{"compound": "gas-phase dissociative ionization e⁻ + ScCp2Br → ScCp2⁺ + Br + 2 e⁻", "method": "ωB97M-V//ωB97X-D3(BJ)", "remark": "not checked against measurements", "Eth (thermochemical, 0 K) [eV]": 9.45}
{"compound": "gas-phase ion-pair formation e⁻ + AsH(OiPr)2 → AsH(OiPr)⁻ + OiPr⁺ (rearranged) + e⁻", "method": "CCSD(T)//ωB97X-D3(BJ)", "remark": "not checked against measurements", "Eth (thermochemical, 0 K) [eV]": 7.87}
{"compound": "gas-phase dissociative electron attachment e⁻ + CrO2(OEt)2 → CrO(OEt)2⁻ + O", "method": "B2GP-PLYP-D3(BJ)//ωB97X-D3(BJ)", "remark": "not checked against measurements; the double hybrid and the other functionals disagree", "Eth (thermochemical, 0 K) [eV]": 4.88}
{"compound": "gas-phase ion-pair formation e⁻ + AlCl(NMe2)2 → Al(NMe2)2⁺ + Cl⁻ + e⁻", "method": "CCSD(T)//ωB97X-D3(BJ)", "remark": "not checked against measurements", "Eth (thermochemical, 0 K) [eV]": 7.99}